First-principles data

DFT-PBE run on MoRu [P-6m2, #187], (11-20) face, thickness t = 6.9 Å finished: mean distance to the nearest neighbour = 2.606 Å, distance between the film's outermost nuclei = 5.329 Å, shortest distance between two atoms = 2.575 Å
PBE+D3(BJ) run on Hf3SnSe8 [P-3m1, #164], two-dimensional (2D) nanosheet, 2L finished: mean distance to the nearest neighbour = 2.681 Å, height between the outermost atoms = 9.346 Å, mean spacing of the layers = 6.144 Å
DFT-PBE run on δ-WN, (11-20) face, thickness t = 8.6 Å finished: mean distance to the nearest neighbour = 2.138 Å, distance between the film's outermost nuclei = 7.032 Å, shortest distance between two atoms = 2.098 Å
DFT-PBEsol run on tetragonal WSi2, (001) face, thickness t = 11.7 Å finished: mean distance to the nearest neighbour = 2.558 Å, distance between the film's outermost nuclei = 10.28 Å, shortest distance between two atoms = 2.530 Å
DFT-PBEsol run on L10 FeNi, (110) face, thickness t = 8.7 Å finished: mean distance to the nearest neighbour = 2.450 Å, distance between the film's outermost nuclei = 7.014 Å, shortest distance between two atoms = 2.430 Å
DFT-PBEsol run on orthorhombic PtSi [Pnma, #62], (010) face, thickness t = 5.4 Å finished: mean distance to the nearest neighbour = 2.376 Å, distance between the film's outermost nuclei = 3.494 Å, shortest distance between two atoms = 2.360 Å
PBE+D3(BJ) run on ordered In0.5Ga0.5Se [P6_3mc, #186], two-dimensional (2D) nanosheet, 4L finished: mean distance to the nearest neighbour = 2.572 Å, height between the outermost atoms = 29.67 Å, mean spacing of the layers = 8.182 Å
DFT-PBEsol run on Cu2InAlO4 [P-3m1, #164], (10-10) face, thickness t = 5.3 Å finished: mean distance to the nearest neighbour = 1.868 Å, distance between the film's outermost nuclei = 4.870 Å, shortest distance between two atoms = 1.827 Å
PBE+D3(BJ) run on GeSSe [P3m1, #156], two-dimensional (2D) nanosheet, 3L finished: mean distance to the nearest neighbour = 2.478 Å, height between the outermost atoms = 14.61 Å, mean spacing of the layers = 5.847 Å
DFT-PBE run on CsCl-type HfCo, (110) face, thickness t = 6.7 Å finished: mean distance to the nearest neighbour = 2.643 Å, distance between the film's outermost nuclei = 4.483 Å, shortest distance between two atoms = 2.545 Å
DFT-PBEsol run on TaGe2, (0001) thin film, thickness ≈ 11 Å, Al substituted for the outermost Ge finished: mean distance to the nearest neighbour = 2.636 Å, height between the outermost atoms = 9.301 Å, distance from a replaced site to the nearest atom of the rest of the film = 2.712 Å
DFT-PBE run on Th2S3-type Ti2O3 [Pnma], (100) surface, 7.9 Å film finished: mean distance to the nearest neighbour = 1.963 Å, distance between the film's outermost nuclei = 7.975 Å, shortest distance between two atoms = 1.837 Å
DFT-PBE run on face-centered cubic Cu, (111) face, thickness t = 8.4 Å finished: mean distance to the nearest neighbour = 2.554 Å, distance between the film's outermost nuclei = 6.231 Å, shortest distance between two atoms = 2.554 Å
DFT-PBEsol run on SnP, (100) thin film, thickness ≈ 12 Å, Ge substituted for the outermost Sn finished: mean distance to the nearest neighbour = 2.502 Å, height between the outermost atoms = 9.254 Å, distance from a replaced site to the nearest atom of the rest of the film = 2.385 Å
DFT-PBEsol run on rock salt AgCl [Fm-3m, #225], (001) face, thickness t = 10.9 Å finished: mean distance to the nearest neighbour = 2.693 Å, distance between the film's outermost nuclei = 8.349 Å, shortest distance between two atoms = 2.667 Å
DFT-PBE run on TaWN2 [P-6m2], (11-20) surface, 7.3 Å film finished: mean distance to the nearest neighbour = 2.128 Å, distance between the film's outermost nuclei = 5.716 Å, shortest distance between two atoms = 2.040 Å